Q: What does DD-r2SCAN give for the (O_N–Fᵢ) defect complex in GaN (gallium nitride) (in its lowest form at each charge) (remark: not checked against measurements)?
A: The relaxation volume ΔV_rel of the 0 charge state is 8.4 Å3, the dE_f/dε for biaxial strain in the (001) plane, tension positive, q = 0 is -88 meV/% and the strain derivative of the defect formation energy under uniaxial tension along [100], charge state 0 is -30 meV/%.

Q: What does rev-vdW-DF2 give for the reaction Mo((CH3)3CN)2(N(CH3)2)2* → Mo((CH3)3CN)2(CH3NCH2)(N(CH3)2)* + H* on Mo(110) precovered with 4.6 NH per nm² (1.75 nm² cell) (remark: this method missed its lab check on clean surfaces' barriers)?
A: The Ea from the adsorbed reactant is 0.45 eV, the ETS − E(gas-phase reactant) is -3.06 eV and the coverage-induced shift of the transition-state energy from its clean-surface value, both relative to the gas phase is 1.20 eV.

Q: What does B2GP-PLYP-D3(BJ)//ωB97X-D3(BJ) give for gaseous NbI4⁻ (triplet, anion of: niobium tetraiodide) (remark: the singlet is spin-contaminated, so the true gap is probably about twice this)?
A: The singlet–triplet splitting ΔEST (singlet minus triplet, no ZPE) is 0.35 eV.

Q: What does r2SCAN + Landauer transport give for Si at the Σ7 (213̄0)[0001] symmetric tilt grain boundary in hcp Ru (substituting for Ru, 1.64 solute atoms per nm²) (remark: this method missed its lab check on pure metals' clean boundaries; the solute changed the boundary's structure; may not be converged)?
A: The solute contribution to the specific grain boundary resistance is 0.111 fΩ m², the ASR (area-specific resistance) is 0.687 fΩ m², the average electron reflection coefficient is 50.2 % and the areal Landauer conductance is 0.7308 ×10¹⁵ S/m².

Task: estimate the DFT-r2SCAN result for a Zn atom (bonded to 5 O at 2.00 to 2.17 Å) in amorphous ternary oxide containing gallium and zinc in a mole ratio of 1 to 2 (defect-free, quenched sample 2) (remark: such values missed their lab check; a learned potential made the glass).
Answer: C_Q(⁶⁷Zn) 26.2 MHz and η (EFG) 0.08

Q: What does DFT-HSE06 give for the Auᵢ defect in β-silicon nitride (No. 176) (charge -2, spin 1/2, about Cs symmetry, nucleus: N with 4 Si at 1.76 to 2.05 Å, 1.88 Å from the atom with the most spin) (remark: this charge is never the stable one)?
A: The PAW-sphere p spin population of the atom is 0.082 electrons.

Task: estimate the transition-state theory on r2SCAN+rVV10 (no better than guessing on published processes) result for the initial uptake of MoO2Br2 after the inhibitor (dimethylamino)trimethylsilane (100 Pa; a full layer wherever it stays) on bare Mo(110) as against amorphous SiO₂ with 4.1 × 10¹⁴ OH/cm² (precursor at 10 Pa) (remark: this method missed its lab check on sticking probabilities; first steps on ideal surfaces, not a film's selectivity; one patch of a glass that a learned potential made; the slab has a lower form; this approach missed its lab check on selectivity; uptake on Mo(110) may be too high).
Answer: log10 of the Mo(110)/SiO₂ uptake rate ratio at 250 °C 13.3

Task: estimate the r2SCAN with HSE06 band edges result for W on Dy's site in Dy2O3 (Ia-3) (on the 8a site with 6 O neighbours at a mean 2.28 Å, with the pure elements as reservoirs) (remark: the guest's 4f shell is frozen; not checked against measurements).
Answer: energy of defect formation with the Fermi level at the gap centre 4.11 eV and ground-state defect charge for EF − EV = Eg/2 3 e

Q: What does r2SCAN-D4/SMD//B3LYP-D4 give for the aqueous cleavage of the Si-N bond of Si(NH2)2(OH)-NHSiH3 (a cluster model of silicon nitride) by water (helped by NH4⁺) (3 further explicit waters, etchant at 1 mol/L, an alternative to the lowest path found, associative path) (remark: this method missed its lab check; a structure keeps a stray imaginary mode; ωB97M-V's Si-N barriers are far below those from measured etch rates)?
A: The activation free energy at 25 °C (largest rise from the reactants or any earlier minimum) is 41.5 kJ/mol.

Task: estimate the RPBE//rev-vdW-DF2 result for the reaction SiF* + H* → HF* + Si* on Rh(211).
Answer: transition-state energy relative to the separately adsorbed reactants 1.88 eV

Task: estimate the DFT-HSE06 result for a-In-Ga-Zn-O (In:Ga:Zn = 1:3:6) containing an H_i defect (remark: a learned potential made the glass; not checked against measurements; leaves out levels buried in the valence band; some of its traps are shallow in r2SCAN, and may ionise in a larger cell).
Answer: standard deviation over sites of the filled Kohn-Sham defect level (charge -1, as a hydroxyl beside two trapped electrons) 0.46 eV

Task: estimate the HSE06 on r2SCAN geometries result for an O atom (bonded to 2 In and 1 Ga at 1.85 to 2.12 Å) in amorphous InGaZnO4 of low density (4.75 g/cm³) (defect-free, quenched sample 3) (remark: such values missed their lab check; a learned potential made the glass).
Answer: electric quadrupole coupling constant C_Q of the O-17 nucleus 5.05 MHz